An O atom (bonded to 1 Si at 1.64 Å and 2 Hf at 2.26 to 2.33 Å; 2.6 Å from the defect's centre; 1.0 Å into the amorphous HfO2 from the interface) at interstitial H (charge -1; 1.5 Å into the amorphous SiO2 from the interface) in a stack of a-HfO2 on a-SiO2 was studied in HSE06 ΔSCF (remark: atoms' shifts narrowly missed their lab check; one small model of the interface), where its ΔBE(O 1s) vs. the interior mean of defect-free amorphous HfO2 equals 0.10 eV.

grain-boundary diffusion of Ta in the Σ9 (114)[1-10] symmetric tilt boundary of bcc Mo was studied in RPBE (remark: the same calculation in r2SCAN missed its lab check), where its Q ∥ [22-1] (incl. any defect formation) equals 3.38 eV.

An O atom (bonded to 2 In, 1 Ga and 1 Zn; 3.52 Å from the defect) at an O vacancy holding one H (charge -1; as H on metal; the missing O was bonded to 1 Ga and 3 Zn; nearest metals Zn at 1.6 Å, Zn at 1.8 Å, Ga at 1.9 Å, Zn at 2.0 Å and In at 3.4 Å) in InGaZnO4 in the amorphous phase was studied in HSE06 on r2SCAN geometries (remark: such values missed their lab check; a learned potential made the glass; metals trap two of the electrons, and in HSE06 such forms are almost never as stable as charge +1), where its C_Q(¹⁷O) equals 3.12 MHz.

Within PBEsol ΔSCF on r2SCAN+rVV10 geometries, a surface O atom (bonded to H and Hf, and to Sn of the adsorbate; level with the adsorbate-free surface's top heavy atom; one of 2 alike) beside intact adsorbed SnCl4 on amorphous HfO2 with 6.7 OH per nm² (coverage 0.84 per nm²) (remark: its lab check passed, but had no case like this; one small patch, and a learned potential made the glass) is found to have an EB(O 1s) (adsorbate-free surface E_vac = 0, calibrated to one experimental line) of 536.54 eV and an O 1s chemical shift referenced to the substrate's own O 1s line of 2.03 eV.

Within rev-vdW-DF2, an ordered monolayer of the carboxylic acid C7H6O2 (R-COOH → RCOO* + H*, R = phenyl, H* on a surface anion) on bare MgO(100) (remark: not checked against measurements; a small difference, which magnifies errors) is found to have an incremental reaction energy per added molecule (3.25 → 3.79 nm⁻², negative if exothermic) of -2.4 eV and an incremental reaction energy per added molecule (3.79 → 4.55 nm⁻², negative if exothermic) of -1.4 eV.

ZrO2 (zirconium dioxide) [Pca21, no. 29] (polar o-phase (b < c < a setting), uniaxial tensile stress along [010], lateral stresses relaxed) was studied in DFT (r2SCAN), where its true tensile stress σ at ε = 1% equals 3.18 GPa, its true tensile stress σ at ε = 2.5% equals 8.09 GPa, its true tensile stress σ at ε = 5% equals 16.4 GPa, its true tensile stress σ at ε = 7.5% equals 24.4 GPa, its true tensile stress σ at ε = 10% equals 31.5 GPa and its true tensile stress σ at ε = 12.5% equals 36.2 GPa.

Mg on Si's site next to P on Si's site in β-Si3N4 [P63/m] (charge +1, spin 1, about C1 symmetry, nucleus: Si with 4 N at 1.72 to 1.74 Å, 3.54 Å from the atom with the most spin) was studied in DD-PBE0 on HSE06 geometries, where its site spin magnetisation (Voronoi-cell integration) equals 0.000 electrons.

Within DFT (r2SCAN), an H atom (neighbours In at 1.85 Å (which has 5 O), In at 2.10 Å (4 O); nearest O at 2.49 and 2.51 Å) at an O vacancy holding one H (charge -1; as H on metal; the missing O was bonded to 3 In and 1 Zn; nearest metals In at 2.0 Å, Zn at 2.2 Å, In at 2.3 Å, In at 2.3 Å and Ga at 3.0 Å) in amorphous InGaZnO_x (In/Ga/Zn molar ratio 3/1/1) (remark: such values missed their lab check, which had only other elements; a learned potential made the glass; it may ionize in a larger cell; metals trap two of the electrons, and in HSE06 such forms are almost never as stable as charge +1; includes a lasting rearrangement of the glass) is found to have a ²H quadrupole coupling C_Q (eQV_zz/h) of 0.039 MHz and a quadrupolar asymmetry parameter ηQ of 0.56.

Within DFT (PBEsol), the band of the bend of OH bonded to Si (the highest in wavenumber of 3 such; one mode per cell) at the reacting site after the step (O)2Hf(NEtMe)2* + H2O → (O)2Hf(NEtMe)(OH)* + HNEtMe (earlier: Hf(NEtMe)4 binds at O-H and loses NEtMe as HNEtMe, then the grafted group loses NEtMe as HNEtMe to another O-H) on a-SiO2 (4.1 OH/nm²) (supercell cross-section 1.5 nm²) (remark: not checked against measurements; one small patch, and a learned potential made the glass; the product may have lower forms) is found to have an out-of-plane IR intensity per cell of 32 km/mol.

Within optB88-vdW//rev-vdW-DF2, the reaction Hf(MeCp)N* → Hf(MeCp)* + N* on Hf/N-terminated HfN(100) (remark: this method puts whole depositions too far uphill) is found to have a reaction energy for separately adsorbed reactants and products of 2.45 eV.

Within DFT (PBEsol), the band of the bend of SiH bonded to three C (10 modes per cell) at the reacting site before the step Si-H* + Hf(NMe2)4 → Si-Hf(NMe2)3* + HNMe2 on 4H-SiC(0001) with one Si–H bond at every outermost Si atom (supercell cross-section 1.0 nm²) (remark: not checked against measurements) is found to have an out-of-plane IR intensity per cell of 0.0 km/mol.

the gas-phase protolysis MoCp2Cl2 + CH3OH → Mo(CH3O)CpCl2 + CpH was studied in transition-state theory with Eckart tunneling on r2SCAN-D4//ωB97X-D3(BJ) (remark: the same calculation in ωB97M-V missed its lab check on rates; needs a change of spin, so may be far slower; another path, which needs no crossing of spins, may set the rate), where its log10 of the high-pressure rate constant k∞ (cm³ molecule⁻¹ s⁻¹) on the triplet potential energy surface at T = 100 °C equals -22.6, its log10 of the high-pressure rate constant k∞ (cm³ molecule⁻¹ s⁻¹) on the triplet potential energy surface at T = 200 °C equals -20.8, its log10 of the high-pressure rate constant k∞ (cm³ molecule⁻¹ s⁻¹) on the triplet potential energy surface at T = 300 °C equals -19.6 and its log10 of the high-pressure rate constant k∞ (cm³ molecule⁻¹ s⁻¹) on the triplet potential energy surface at T = 400 °C equals -18.8.

An interstitial Ru atom (Ru_i) in 1T-hafnium disulphide [P-3m1, no. 164] was studied in DD-RSH-CAM (remark: a lower state may be missing; less sure for a partly filled d or f shell; a charge may not be stable; this method missed its lab check), where its (−1/0) acceptor level above the valence band equals 2.03 eV and its (−1/0) acceptor level below the conduction band equals 0.03 eV.

Within DFT (r2SCAN), an O atom (bonded to 4 In; 3.70 Å from the defect) at interstitial H (charge +1; as a hydroxyl; nearest metals Ga at 2.5 Å, In at 2.6 Å, In at 2.6 Å, In at 2.9 Å and In at 3.1 Å) in amorphous InGaZnO_x (In/Ga/Zn molar ratio 5/1/3) (remark: such values missed their lab check; a learned potential made the glass) is found to have a C_Q(¹⁷O) of 1.52 MHz and a quadrupolar asymmetry parameter ηQ of 0.12.

Within transition-state theory on PBEsol with r2SCAN+rVV10's prefactor, a single Co adatom on a single pseudomorphic layer of Au on Ru(0001) (remark: not checked against measurements; the added element's arrangement is assumed; only a scale, as the barrier is under 3 kT) is found to have an adatom hop rate per path along the easy diffusion direction at 250 °C of 2.8e+11 s⁻¹ and an adatom hop rate per path along the easy diffusion direction at 400 °C of 4.5e+11 s⁻¹.

The band of the symmetric Cu-C stretch of C bonded to three Cu and O (mixed with the motion of the slab's own bonds; skeletal bend at Cu bonded to C and 9 Cu; one mode per cell) at the reacting site after the step Mo(CO)6 → Mo(CO)5* + CO* on Cu(111) (clean) (supercell cross-section 0.9 nm²) was studied in DFT (PBEsol) (remark: not checked against measurements; the product may have lower forms), where its out-of-plane IR intensity per cell equals 0.1 km/mol.